In4 Ni1 (space group No. 166), point defect Zn_{In} (12-fold site), 1 in 28 | HSE06 | density of states within about 0.4 eV of the Fermi level 0.361 states/eV per atom
Ga4 La2 Pt1 Zn3 (space group No. 115), neutral point defect Vac_{Pt}, 40-atom cell | PBEsol | density of states within about 0.4 eV of the Fermi level 0.450 states/eV per atom
Pt5 S3 Se5 Te2 (space group No. 156), point defect Bi_{Se} (site 5 of 5), 5% Bi | rVV10 | density of states within about 0.4 eV of the Fermi level 0.331 states/eV per atom
Ir1 La6 P2 Se3 (space group No. 2) | r2SCAN+SOC | density of states within about 0.4 eV of the Fermi level 0.521 states/eV per atom
Au7Al5 (space group C2/m) | HSE06 | density of states within about 0.4 eV of the Fermi level 0.211 states/eV per atom
Ir1 O2 (space group No. 136), point defect Cu_{Ir}, 1 in 16 | PBEsol | density of states within about 0.4 eV of the Fermi level 0.513 states/eV per atom | spin polarisation near the Fermi level -4.17 % | net spin moment of the cell 1.377 μB | largest spin moment on one atom 0.572 μB
MgGa (space group Cmcm), Pb substituting for Mg, 1 in 12 | r²SCAN | density of states within about 0.4 eV of the Fermi level 0.286 states/eV per atom
Ru1 Ta6 W5 (space group No. 71), neutral point defect Ru_{W} (site 3 of 3), 24-atom cell | r2SCAN+SOC | density of states within about 0.4 eV of the Fermi level 0.479 states/eV per atom
Au7 Ga1 Sb2 Sn2 (space group No. 139), neutral point defect Ga_{Au} (10-fold site), 24-atom cell | r²SCAN | density of states within about 0.4 eV of the Fermi level 0.412 states/eV per atom
Cu2 Lu2 O5 (space group No. 12) | r²SCAN | density of states within about 0.4 eV of the Fermi level 0.229 states/eV per atom
Co2 Fe1 Si1 (space group No. 225), point defect Li_{Si}, 1 in 8 | HSE06 | density of states within about 0.4 eV of the Fermi level 0.142 states/eV per atom | spin polarisation near the Fermi level 68.99 % | net spin moment of the cell 45 μB | largest spin moment on one atom 3.247 μB
As1 Co3 O8 (space group No. 166), neutral point defect As_{i}, 48-atom cell | r²SCAN | density of states within about 0.4 eV of the Fermi level 0.338 states/eV per atom | spin polarisation near the Fermi level -58.33 % | net spin moment of the cell 7 μB | largest spin moment on one atom 2.492 μB
Co2AgCu2Al5 (space group Cm), neutral Al vacancy (6-fold site), 30-atom cell | PBEsol (remark: doubtful: the average over energy may be far from the value at the Fermi level itself, and can even change the other way) | density of states within about 0.4 eV of the Fermi level 0.475 states/eV per atom
Co2 Fe1 W1 (space group No. 123), point defect Mn_{Fe}, 1 in 8 | PBEsol | density of states within about 0.4 eV of the Fermi level 0.970 states/eV per atom | spin polarisation near the Fermi level -3.67 % | net spin moment of the cell 1.821 μB | largest spin moment on one atom 1.135 μB
Sc3In7 (space group P-1), Hf substituting for Sc (next to 10 In and 2 Sc), 1 in 9 | HSE06 | density of states within about 0.4 eV of the Fermi level 0.406 states/eV per atom
Ru3PtNi3Ge4 (space group P3m1), neutral O interstitial, 33-atom cell | HSE06 | density of states within about 0.4 eV of the Fermi level 0.404 states/eV per atom
C1 Co2 Fe1 Sc1 (space group No. 123) | r²SCAN | density of states within about 0.4 eV of the Fermi level 0.526 states/eV per atom | spin polarisation near the Fermi level 10.81 % | largest spin moment on one atom 1.081 μB
In1 Ni5 P1 (space group No. 123), neutral point defect Vac_{Ni} (12-fold site), 28-atom cell | vdW-DF2 | density of states within about 0.4 eV of the Fermi level 0.436 states/eV per atom
In3 La9 O2 (space group No. 164), point defect Sn_{In} (site 2 of 2), 1 in 6 | MS-PBEl | density of states within about 0.4 eV of the Fermi level 0.923 states/eV per atom
Ba4 Bi7 Sb1 (space group No. 10) | r²SCAN | density of states within about 0.4 eV of the Fermi level 0.437 states/eV per atom | highest zone-centre vibration of the computed cell 116.7 cm⁻¹ | Poisson's ratio (Hill average) 0.406 | longitudinal speed of sound in a polycrystal 2.451 km/s | transverse speed of sound in a polycrystal 0.977 km/s | elastic Debye temperature 99.53 K
Bi1 O2 Y2 (space group No. 139), point defect C_{O}, 1 in 10 | v2-sregTM | density of states within about 0.4 eV of the Fermi level 0.308 states/eV per atom
Pd3Al (space group P4/mbm), Au substituting for Pd (site 1 of 3), 1 in 24 | MS-B86bl | density of states within about 0.4 eV of the Fermi level 0.565 states/eV per atom
Cr3 N2 (space group No. 167) | MS1 | density of states within about 0.4 eV of the Fermi level 0.927 states/eV per atom
CsCl-type VRu, point defect Si_{V}, 1 in 16 | r2SCAN+SOC | density of states within about 0.4 eV of the Fermi level 1.331 states/eV per atom
Hf1 Se3 Ta1 Te1 (space group No. 156), point defect I_{Te}, 1 in 4 | HSE03 | density of states within about 0.4 eV of the Fermi level 0.283 states/eV per atom
W5GeSi9 (space group I4mm), Ti substituting for W (site 3 of 5), 10% Ti | v2-sregTM | density of states within about 0.4 eV of the Fermi level 0.199 states/eV per atom
Fe1 Ga3 Mg2 (space group No. 194) | PBEsol | density of states within about 0.4 eV of the Fermi level 0.575 states/eV per atom | spin polarisation near the Fermi level -18.17 % | shear modulus (Hill average) 44.19 GPa | Young's modulus (Hill average) 113.2 GPa | elastic constant C11 133.1 GPa | elastic constant C12 60.57 GPa
C3 Ta1 Ti2 (space group No. 164), point defect N_{C} (next to 3 Ta and 3 Ti), 1 in 12 | HISS | density of states within about 0.4 eV of the Fermi level 0.187 states/eV per atom
Co7 Ge6 Ti4 (space group No. 229), point defect Ni_{Ti}, 25% Ni | PBEsol | density of states within about 0.4 eV of the Fermi level 0.621 states/eV per atom
CrB-type ScSi, point defect Fe_{Sc}, 1 in 14 | r2SCAN+rVV10 | density of states within about 0.4 eV of the Fermi level 0.482 states/eV per atom | spin polarisation near the Fermi level -3.46 % | net spin moment of the cell 3.084 μB | largest spin moment on one atom 3.032 μB
In2 Ru1 (space group No. 123), point defect Ag_{In}, 1 in 16 | r²SCAN | density of states within about 0.4 eV of the Fermi level 0.461 states/eV per atom
Ag3 Al2 Cu3 (space group No. 25) | r²SCAN | density of states within about 0.4 eV of the Fermi level 0.283 states/eV per atom